DFT results

According to DFT-PBEsol, a nanosheet of HgGeBr₆ has an electron affinity of 5.30 eV.
According to DFT-PBEsol, a sheet of SnSSe (remark: doubtful) has an electron affinity of 5.76 eV.
At the DFT-PBEsol level, a nanosheet of stannous oxide (SnO) (+0.8% in-plane uniaxial strain perpendicular to the shortest lattice vector) shows an electron affinity of 2.52 eV.
At the DFT-r2SCAN level, a nanosheet of WSSe (biaxial in-plane strain ε = +2%) (remark: doubtful) shows an electron affinity of 4.52 eV.